Task: estimate the DFT (PBEsol) result for VRu7 in Fm-3m (remark: without LO-TO splitting).
Answer: highest zone-center phonon frequency 249 cm-1

Q: What does PET-OMat-S (machine-learned potential) give for Ni4CuSe8 in F-43m (remark: without LO-TO splitting)?
A: The highest zone-center phonon frequency is 266 cm-1.

Q: What does MACE-MPA-0 (machine-learned potential) give for Zr2Co2GeSb in I-42d (remark: without LO-TO splitting)?
A: The highest zone-center phonon frequency is 237 cm-1.

Task: estimate the SevenNet-l3i5 (machine-learned potential) result for Ca2MgSi2Se7 in P-421m (remark: without LO-TO splitting).
Answer: highest zone-center phonon frequency 479 cm-1

Task: estimate the CHGNet 0.3.0 (machine-learned potential) result for CdV2O6 in P-31m (remark: without LO-TO splitting).
Answer: highest zone-center phonon frequency 661 cm-1

Q: What does PET-MAD-S 1.6+D3(BJ) (machine-learned potential) give for ScHSSe in Cmc21 (remark: without LO-TO splitting)?
A: The highest zone-center phonon frequency is 2382 cm-1.

Task: estimate the PET-OMat-S (machine-learned potential) result for CuTe5 in Cmmm (remark: without LO-TO splitting).
Answer: highest zone-center phonon frequency 176 cm-1

Task: estimate the r²SCAN+rVV10 result for Hf4VS8Te2 in P3m1 (remark: without LO-TO splitting).
Answer: highest zone-center phonon frequency 333 cm-1